formula & system & functional & remark & result \\
\hline
Si–Rb pair (neutral atoms, isolated) & for the lowest-energy unrestricted determinant found & scalar-relativistic r2SCAN & - & N$_α$ − N$_β$ at R = 0.5 Å 3; N$_α$ − N$_β$ at R = 0.6 Å 5; N$_α$ − N$_β$ at R = 0.7 Å 3; N$_α$ − N$_β$ at R = 0.8 Å 3; N$_α$ − N$_β$ at R = 0.9 Å 3; N$_α$ − N$_β$ at R = 1 Å 3 \\
CH$_3$C(CH)CH$_3$ adsorbate on Ir(111) & - & optB88-vdW//rev-vdW-DF2 & the same calculation in rev-vdW-DF2 missed its lab check; some starts fell apart, so it may be short-lived & formation energy relative to CH$_4$(g) and H$_2$(g) 2.31 eV \\
a-Si$_3$N$_4$ surface bearing 4.3 NH$_2$ groups and 4.3 NH groups per nm² & full inhibitor layer of phenol (bound by phenol → C6H5O* + H*, opening a bond of the surface), 1.16 nm² periodic slab, molecular surface concentration 1.7 nm⁻² & r2SCAN+rVV10 & one patch of a glass that a learned potential made; sensitive to the site; the slab has a lower form & diameter of the largest gap after removing the most weakly bound molecule 8.1 Å; vdW surface coverage fraction 0.52; D$_{max}$ of the openings in the layer 4.8 Å; average height of each molecule's highest atom above the surface 4.6 Å \\
tetragonal (P42/nmc) HfO2 with Si on 3.12% of the cation sites and Ti on 3.12% of the cation sites & stress-free, one quasi-random Hf30SiTiO64 cell & r2SCAN meta-GGA & not checked against measurements; the tetragonal cell is distorted, and is tetragonal only on average & theoretical energy gap (counting any defect levels) 3.77 eV \\